{"compound": "NH2 adsorbate on a bare m-HfO2(-111) slab", "system": "undissociated, 0.76 molecules/nm²", "method": "r2SCAN+rVV10", "E_def,surf [eV]": 0.25, "ΔE_def of the adsorbate [eV]": 0.04, "interaction energy between the distorted adsorbate and distorted surface [eV]": -1.65, "nonlocal dispersion contribution to the adsorption energy [eV]": -0.14, "ZPE change on adsorption [eV]": 0.15, "harmonic wavenumber of the highest-frequency adsorbate mode [cm⁻¹]": 3529}
{"compound": "SiH3(NiPr2) adsorbed on fluorinated α-Al2O3(0001), with 15.3 bridging F per nm²", "system": "coverage 0.73 per nm², intact", "method": "r2SCAN+rVV10", "E_def,surf [eV]": 0.00, "ΔE_def of the adsorbate [eV]": 0.01, "interaction energy between the distorted adsorbate and distorted surface [eV]": -0.46, "nonlocal dispersion contribution to the adsorption energy [eV]": -0.37}